Simulation summary

Formula, Space group, Case, Method, Remark, Result, expt.
orthorhombic LiGaSe2, -, -, HSE06, -, calculated band-gap energy 3.19 eV, "band gap 3.34 eV (single crystal, 298 K)"
LaBi3O6, Ia-3, -, r2SCAN+rVV10, -, atomic volume 17.3 Å3/atom, -
W2MnB2, Cmmm, -, r2SCAN, -, maximum local magnetic moment 2.69 μB; Js 0.00 T; absolute value of the spin polarization at EF 0.00 %; min(E_non-FM) − EFM -24 meV per magnetic atom, -
Zr2CO6, P-1, -, r2SCAN+rVV10, -, calculated band-gap energy 4.09 eV, -
Sc2O3, C2/m, -, r2SCAN, -, density 3.81 g cm⁻³; atomisation energy per atom 7.09 eV per atom, "Sc2O3 (Ia-3): density 3.88 g/cm³, cohesive energy 7.07 eV per atom (heats of formation)"
CsZn4Fe5S12, P1, transition: Néel, r2SCAN linear response, -, molecular-field Néel point from a linear-response calculation 1243 K; Curie-Weiss temperature from linear response -1300 K; magnon band width W_mag (linear-response method) 181 meV; spin-wave velocity vsw from linear-response theory 52.1 km s⁻¹, -
cubic perovskite KVF3, -, -, r2SCAN+U, -, compression modulus 75 GPa, -
GaNbO2, P-6m2, -, "PET-MAD, harmonic, on a structure that the potential relaxed and DFT didn't", -, "lowest zone-center optical phonon frequency (MLIP, imaginary shown as negative) 87 cm^-1; MLIP highest zone-center phonon frequency without the non-analytical correction 611 cm^-1; MLIP-predicted frequency of the softest cell-doubling mode (negative for an unstable mode) 57 cm^-1; frequency of the most unstable phonon mode with a machine-learned interatomic potential (negative, or 0 if all modes are stable) 0 cm^-1; phonon ω_max (MLIP) 649 cm^-1; average phonon frequency from a machine-learning interatomic potential 337 cm^-1", -
CuSe2O5, C2/c, -, "r2SCAN+U+rVV10, by a search for non-collinear orders", -, net magnetic moment (non-collinear calculation) 0.00 μB per formula unit, -
VNiSi, P-62m, -, r2SCAN, -, compression modulus 187 GPa, -
Bi, P-3m1, -, linear response in r2SCAN, -, electron-phonon mass enhancement parameter λ at the r2SCAN level 0.16, Bi (amorphous): electron–phonon coupling constant 2.46 (tunnelling)
BNO4, P2_1/c, -, HSE06, -, calculated smallest valence-to-conduction band separation at the same k-point 3.50 eV, -
Rh2ZrO5, C2/c, -, r2SCAN, -, density 6.79 g cm⁻³; atomisation energy per atom 5.68 eV per atom, -
LaMo2O6, Pc, -, r2SCAN+U, -, shear modulus G 75 GPa; Young's modulus 198 GPa, -
Mn2Pd4As, P-4m2, -, r2SCAN, -, net magnetic moment μ 0.00 Bohr magnetons per atom, -
CuNiO2, Cmme, -, r2SCAN+U, -, compression modulus 184 GPa, -
NaSrP, P4/nmm, type: half-Heusler, the RPA on a second structure type (on r2SCAN's orbitals), -, RPA relative energy of the half-Heusler phase -4 meV/atom; abs(ΔE_RPA) relative to the half-Heusler phase 4 meV/atom, -
Ag3ZrNbS5, P1, -, r2SCAN+rVV10, -, enthalpy of formation -0.92 eV per atom, -
SrNi2O4, P-1, -, r2SCAN+U, the magnetic order is undecided, net magnetic moment μ 0.00 Bohr magnetons per atom, -
InVO4, Pbcn, -, r2SCAN, -, r2SCAN electronic dielectric constant 6.05, -
Fe3Zn(111) surface, Fm-3m, -, r2SCAN, -, specific surface energy 2.18 J/m^2, -
Fe4Os, Fmmm, "double counting: fixed, kelvin: 600", r2SCAN+DMFT at 600 K with a fixed double counting, -, relative DMFT spectral weight of the magnetic ions at the poorer gap edge (taken as 0 for no gap or a gap set by a wide band) 0.00 %, -
Ag2TiNbS4, P2_1/m, -, r2SCAN+rVV10, -, density 5.21 g cm⁻³; formation energy with respect to competing phases 81 meV/atom; atomisation energy per atom 4.75 eV per atom; total density of states (TDOS) at EF 0.21 per eV per atom, -
B3NO6, P1, start: HSE06, G0W0 from HSE06, -, "min. Eg^dir (G0W0, HSE06 start) 5.82 eV; smallest vertical gap relative to the band gap Eg, both from HSE06-based G₀W₀ 0.00 eV", -